Simulation summary

[r2SCAN] AgBiPCl, 2D slab: a-axis length = 3.879 angstrom, avg. NN distance r_NN = 2.629 angstrom, out-of-plane distance between the outermost atoms = 4.474 angstrom, shortest Bi–X distance (X in the first shell) = 2.709 angstrom, distance from Bi to its farthest first-shell neighbor = 2.709 angstrom